Computed values

Crystal & Symmetry & System & Theory & Remark & Result \\
\hline
C$_5$Si$_2$Ta$_2$Ti & P3m1, #156 & (11-20) in-plane biaxial strain of -3% & DFT-r2SCAN & - & near-Fermi-level density of states (DOS, window half-width ≈ 0.2 eV) 0.232 states/eV per atom; ΔE vs. the undeformed cell 27.45 meV per atom; average in-plane stress (tensile positive) -11.55 GPa \\
OsTi$_2$ & P-3m1, #164 & - & DFT (LDA) & - & near-Fermi-level density of states (DOS, window half-width ≈ 0.2 eV) 1.292 states/eV per atom; largest local spin magnetic moment μ$_{spin}$ 0.000 μB; spin polarisation near the Fermi level 0.06 % \\
Be$_3$Hg$_2$S$_6$Zn & P3m1, #156 & - & SevenNet-l3i5+D3(BJ) (machine-learned potential) & - & min. optical phonon freq. at Γ (imag. as negative) 16.45 cm⁻¹ \\
Ac$_4$SSe$_3$Te$_2$ & Cm, #8 & uniaxial [010] strain of -0.5% & DFT-PBEsol & - & ΔE vs. the undeformed cell 0.112 meV per atom; tension-positive uniaxial stress -0.212 GPa \\
B$_2$BaIr$_2$ & Fddd, #70 & - & HSE12s & - & cell volume per atom 16 A^3/atom \\
Mo$_5$Si & Cmmm, #65 & - & DFT-PBEsol & - & formation energy -0.1 eV atom⁻¹ \\
BaSrZrPdO6 & F-43m & - & r2SCAN+D3(BJ) & - & static relative permittivity 27 \\
CuO$_3$Sr$_2$ & Immm, #71 & (010) in-plane biaxial strain of +1% & DFT-r2SCAN & without LO-TO splitting & highest optical phonon frequency at Γ 541 cm⁻¹ \\
Mg$_3$Ti$_4$ & P6/mmm, #191 & lattice parameters set to Ti$_4$Al$_3$ values & PET-MAD-S 1.6 (machine-learned potential) & - & min. optical phonon freq. at Γ (imag. as negative) 122.8 cm⁻¹ \\
Ba2Ag5BiS6 & C2/m & - & rev-vdW-DF2 & - & m$_h$* (harmonic average over directions) 1.122 m_0 \\
HgPbSe2 & Cm & at 4 GPa & PBE0-1/3 & - & computed minimum vertical band gap 2.466 eV \\
FeNiPd$_7$ & Fmm2, #42 & - & DFT-r2SCAN & doubtful: the run may have ended in a false, metastable or unconverged electronic or spin state & maximum phonon frequency at Γ (simulation cell) 224.2 cm⁻¹ \\